AM05 gives ScAlN2 (space group Pmc21) (remark: doubtful: it includes the strain energy of another functional's geometry) a formation energy from the elements of -1.48 eV atom⁻¹.

r2SCAN+rVV10 gives RuRh2Ga3 (space group P4/mmm) a DOS near EF (about ±0.4 eV) of 0.297 states/eV per atom.

r2SCAN meta-GGA gives a neutral Fe-on-Nb antisite in NbFeNiGa (space group I-4m2) (32-atom cell) a spin polarisation of the electronic states near the Fermi level of -9.25 % and a highest spin moment of any atom of 2.792 μ_B.

HSEsol gives a neutral Ir-site vacancy (11-fold site) in ScIr6Si4 (space group P-6m2) (supercell size: 33 atoms) a DOS near EF (about ±0.4 eV) of 0.232 states/eV per atom.